Simulation summary

crystal; symmetry; functional; cell volume per atom [Å³/atom]
SrSc₂O₄ (strontium scandate); No. 63; r2SCAN meta-GGA; 13
Cu₃KTe₃; No. 148; HSE06 hybrid DFT; 28
Al₂Sn₄Sr₃; No. 12; r2SCAN meta-GGA; 30
CuMoTi₂; No. 225; r2SCAN meta-GGA; 15